Simulation summary

Crystal	System	Functional	Remark	est. post-escape outward K.E. of SiCl2 (recoil energy 6.226 eV) [eV]	est. post-escape outward K.E. of SiCl2 (recoil energy 6.568 eV) [eV]	est. post-escape outward K.E. of SiCl2 (recoil energy 6.929 eV) [eV]
initially clean Si(100)-p(2×2) (asymmetric dimers) with 8.5 Cl/nm² added	recoil ejection of SiCl2 from the surface, T = 0 K, supercell area 1.18 nm², outward normal recoil of the whole SiCl2 species, with its Si atom 3.57 Å deeper than the topmost atom and 2 Si–Si bonds to the surface	r2SCAN molecular dynamics	not checked against measurements	0.09	0.33	0.70